Simulation summary

- Al0.0625Ga0.9375P0.1875Sb0.8125/MgSe heterojunction on a (110) AlP0.25Sb0.75 substrate: HSE06 + spin-orbit coupling (remark: this method failed a lab check: barrier for electrons) electron barrier from the first layer into the second 0.175 eV
- In0.125Ga0.875As0.6875Sb0.3125/GaAs0.3125Sb0.6875 on InP(001): HSE06 + spin-orbit coupling electron barrier from the first layer into the second 0.320 eV, hole barrier from the first layer into the second -0.259 eV, calculated first layer's gap 0.592 eV, calculated second layer's gap 0.652 eV
- In0.5625Al0.4375As/GaAs0.5Sb0.5 on InP(001): HSE06 + spin-orbit coupling electron barrier from the first layer into the second 0.062 eV, hole barrier from the first layer into the second -0.614 eV, calculated first layer's gap 1.293 eV, calculated second layer's gap 0.741 eV
- In0.125Al0.875Sb/In0.25Ga0.75As0.5Sb0.5 heterojunction on a (001) GaSb substrate: HSE06 + spin-orbit coupling electron barrier from the first layer into the second -0.954 eV, hole barrier from the first layer into the second -0.151 eV, calculated first layer's gap 1.352 eV, calculated second layer's gap 0.246 eV
- InP/In0.5625Al0.25Ga0.1875As heterojunction on a (001) InP substrate: HSE06 + spin-orbit coupling electron barrier from the first layer into the second -0.080 eV, hole barrier from the first layer into the second -0.323 eV, calculated first layer's gap 1.384 eV, calculated second layer's gap 0.981 eV
- PbHfO3/BaHf0.75Ge0.25O3 heterojunction on a (001) PbHfO3 substrate: a dielectric-dependent hybrid + spin-orbit coupling (remark: this method failed a lab check: barrier for electrons) electron barrier from the first layer into the second 1.281 eV
- β-Al0.75Ga1.25O3/β-Al0.5In0.25Ga1.25O3 heterojunction on a (001) β-Ga2O3 substrate: a dielectric-dependent hybrid + spin-orbit coupling electron barrier from the first layer into the second -0.452 eV, calculated first layer's gap 5.714 eV, calculated second layer's gap 5.159 eV
- InSb/Cd0.25Mg0.75Te heterojunction on a (110) InSb substrate: HSE06 + spin-orbit coupling (remark: this method failed a lab check: barrier for electrons) electron barrier from the first layer into the second 1.024 eV
- GaAs0.75Sb0.25/In0.3125Ga0.6875As on InP(001): HSE06 + spin-orbit coupling electron barrier from the first layer into the second -0.240 eV, hole barrier from the first layer into the second 0.229 eV, calculated first layer's gap 0.600 eV, calculated second layer's gap 0.589 eV
- PbSnO3/LaScO3 heterojunction on a (001) KTaO3 substrate: a dielectric-dependent hybrid + spin-orbit coupling (remark: this method failed a lab check: barrier for electrons) electron barrier from the first layer into the second 2.633 eV
- GaP0.6875Sb0.3125/Al0.3125Ga0.6875As heterojunction on a (001) Al0.3125Ga0.6875As substrate: HSE06 + spin-orbit coupling electron barrier from the first layer into the second -0.073 eV, hole barrier from the first layer into the second 0.343 eV, calculated first layer's gap 1.443 eV, calculated second layer's gap 1.713 eV
- Mg0.125Cd0.125Zn0.75O/Cd0.0625Zn0.9375O heterojunction on a (0001) In0.1875Al0.8125N substrate: HSE06 + spin-orbit coupling electron barrier from the first layer into the second 0.002 eV, calculated first layer's gap 2.380 eV, calculated second layer's gap 2.266 eV
- CdSe/Zn0.75Mg0.25Te on ZnTe(001): HSE06 + spin-orbit coupling electron barrier from the first layer into the second 1.409 eV, hole barrier from the first layer into the second -0.645 eV, calculated first layer's gap 1.381 eV, calculated second layer's gap 2.145 eV
- SrHfO3/Sr0.5Pb0.5SnO3 heterojunction on a (001) SrHfO3 substrate: a dielectric-dependent hybrid + spin-orbit coupling (remark: this method failed a lab check: barrier for electrons) electron barrier from the first layer into the second -2.341 eV
- AlP0.875Sb0.125/Ge0.875Sn0.125 on Ge(110): HSE06 + spin-orbit coupling (remark: this method failed a lab check: barrier for electrons) electron barrier from the first layer into the second 0.051 eV
- Si0.5Ge0.5/Si0.15625Ge0.84375 heterojunction on a (001) Si0.5Ge0.5 substrate: HSE06 + spin-orbit coupling electron barrier from the first layer into the second 0.188 eV, hole barrier from the first layer into the second -0.361 eV, calculated first layer's gap 0.968 eV, calculated second layer's gap 0.794 eV
- β-AlIn0.25Ga0.75O3/β-Al0.75Ga1.25O3 on β-Ga2O3(010): a dielectric-dependent hybrid + spin-orbit coupling electron barrier from the first layer into the second 0.142 eV, calculated first layer's gap 5.733 eV, calculated second layer's gap 5.781 eV
- CdSe/ZnSe0.3125Te0.6875 on Zn0.8125Mg0.1875Te(001): HSE06 + spin-orbit coupling electron barrier from the first layer into the second 0.946 eV, hole barrier from the first layer into the second -0.663 eV, calculated first layer's gap 1.360 eV, calculated second layer's gap 1.643 eV
- LaGa0.5Lu0.5O3/AgNbO3 heterojunction on a (001) GdScO3 substrate: a dielectric-dependent hybrid + spin-orbit coupling (remark: this method failed a lab check: barrier for electrons) electron barrier from the first layer into the second -3.857 eV
- Al0.0625Ga0.9375As0.125Sb0.875/GaSb on GaSb(001): HSE06 + spin-orbit coupling electron barrier from the first layer into the second 0.123 eV, hole barrier from the first layer into the second -0.042 eV, calculated first layer's gap 0.508 eV, calculated second layer's gap 0.589 eV
- LaSc0.25Y0.75O3/Ba0.5Pb0.5HfO3 heterojunction on a (001) Ba0.5Pb0.5HfO3 substrate: a dielectric-dependent hybrid + spin-orbit coupling (remark: this method failed a lab check: barrier for electrons) electron barrier from the first layer into the second -1.865 eV
- AlAs0.5P0.5/AlAs0.1875P0.8125 heterojunction on a (001) AlAs0.1875P0.8125 substrate: HSE06 + spin-orbit coupling electron barrier from the first layer into the second -0.045 eV, hole barrier from the first layer into the second 0.226 eV, calculated first layer's gap 1.964 eV, calculated second layer's gap 2.146 eV
- SrTi0.5Ge0.5O3/LaGa0.75Sc0.25O3 on SrTi0.5Ge0.5O3(001): a dielectric-dependent hybrid + spin-orbit coupling (remark: this method failed a lab check: barrier for electrons) electron barrier from the first layer into the second 1.818 eV
- AlN/Al0.1875Ga0.8125N on GaN(0001): HSE06 + spin-orbit coupling electron barrier from the first layer into the second -1.148 eV, calculated first layer's gap 5.080 eV, calculated second layer's gap 3.572 eV